First-principles data

1. LaAlS3 in R-3c: OFR2 directional harmonic mean hole mass ⟨1/mh*⟩⁻¹ 0.492 m_0
2. Ba4Zn4P2BiSbO2 in P1: HSE06 directional harmonic mean hole mass ⟨1/mh*⟩⁻¹ 0.246 m_0
3. SbBO3 in P-1, sheet, 1 layer: rVV10 directional harmonic mean hole mass ⟨1/mh*⟩⁻¹ 0.888 m_0
4. CsMgAgS2 in Cmme: r²SCAN-L (remark: doubtful) directional harmonic mean hole mass ⟨1/mh*⟩⁻¹ 0.830 m_0
5. PtN2 in Pa-3: r2SCAN directional harmonic mean hole mass ⟨1/mh*⟩⁻¹ 0.271 m_0
6. ordered Na0.5Li0.5Mg2InSe4 in Pm: r2SCAN (remark: doubtful) directional harmonic mean hole mass ⟨1/mh*⟩⁻¹ 1.001 m_0
7. Y2CBr2 in R-3m, sheet, 2 layers: r²SCAN+D3(BJ)-ATM (remark: doubtful) directional harmonic mean hole mass ⟨1/mh*⟩⁻¹ 0.835 m_0
8. GaAl3AsP2Bi in Cm: r2SCAN directional harmonic mean hole mass ⟨1/mh*⟩⁻¹ 0.217 m_0, G_VRH 42.05 GPa, Hill-averaged Young's modulus 105.3 GPa, energy relative to the composition-weighted average of GaAl3P3Bi and GaAl3As3Bi in their R3m forms 2.562 meV atom⁻¹, ν_VRH 0.253, longitudinal sound velocity vl (polycrystalline) 5.395 km/s
9. Ga2Rb2As2O in C2/m: r2SCAN (remark: doubtful) directional harmonic mean hole mass ⟨1/mh*⟩⁻¹ 0.403 m_0
10. HgSiO3 in R-3c: TM directional harmonic mean hole mass ⟨1/mh*⟩⁻¹ 2.369 m_0
11. BeCdZnTe3 in P3m1: WC directional harmonic mean hole mass ⟨1/mh*⟩⁻¹ 0.242 m_0
12. B3N2P in I-4m2: HSE06 (remark: doubtful) directional harmonic mean hole mass ⟨1/mh*⟩⁻¹ 0.292 m_0
13. ordered YGaI2.5Cl1.5 in P1: rVV10 directional harmonic mean hole mass ⟨1/mh*⟩⁻¹ 0.682 m_0, G_VRH 6.33 GPa, Hill-averaged Young's modulus 16.39 GPa, highest Gamma-point phonon wavenumber of the calculated cell 266.0 cm^-1, energy relative to the composition-weighted average of YGaI4 and YGaCl4 in their C2/m forms 10.73 meV atom⁻¹, ν_VRH 0.295
14. CdHg4ZnS6 in Cm: r²SCAN+SOC directional harmonic mean hole mass ⟨1/mh*⟩⁻¹ 0.180 m_0
15. HgS in Pnma: r²SCAN+D3(BJ) directional harmonic mean hole mass ⟨1/mh*⟩⁻¹ 0.767 m_0, G_VRH 11.29 GPa, Hill-averaged Young's modulus 29.45 GPa, ν_VRH 0.304
16. Mg2CdZnO4 in I-42m: PBEsol directional harmonic mean hole mass ⟨1/mh*⟩⁻¹ 0.693 m_0, G_VRH 35.18 GPa, Hill-averaged Young's modulus 96.20 GPa, C11 148.5 GPa, C12 110.5 GPa